A neutral O interstitial in Sr2HfZrO6 in C2/m (30-atom cell, from the pure elements) was studied in GGA-PBEsol, where its formation energy equals 0.68 eV.
Within SevenNet-l3i5 (machine-learned potential), a neutral O vacancy in MgCaO2 in R-3m (28-atom cell, from the pure elements) is found to have a formation energy of 7.28 eV.
Within SevenNet-l3i5 (machine-learned potential), neutral interstitial hydrogen (H_i) in Zr2As3Se in P4mm (24-atom cell, μ_i = μ_i(pure element)) is found to have a formation energy of 0.68 eV.
The neutral phosphorus vacancy (VP) (site 6 of 6) in GaAl5P6 in Pm (24-atom cell, μ_i = μ_i(pure element)) was studied in GGA-PBEsol, where its formation energy equals 3.91 eV.